Task: estimate the r²SCAN result for Sc₂Fe₃Co (P4₃32, No. 212).
Answer: largest atomic moment 2.60 μB, magnetisation 0.90 T, size of the spin polarisation at Fermi level 25 % and lead of parallel spins over the best other order 207 meV per magnetic atom

Q: What does r2SCAN+U give for TiRu₃O₆ (P2₁/c, No. 14)?
A: The largest atomic moment is 0.90 μB, the magnetisation is 0.00 T and the size of the spin polarisation at Fermi level is 0.00 %.

Task: estimate the r²SCAN result for VMoCoAgZnSi (P1, No. 1) (remark: the magnetic order is undecided).
Answer: largest atomic moment 0.95 μB, magnetisation 0.00 T, size of the spin polarisation at Fermi level 1 % and lead of parallel spins over the best other order -1 meV per magnetic atom

Task: estimate the r²SCAN result for SrInRuO₅ (Pna2₁, No. 33).
Answer: largest atomic moment 1.42 μB, magnetisation 0.00 T and lead of parallel spins over the best other order -17 meV per magnetic atom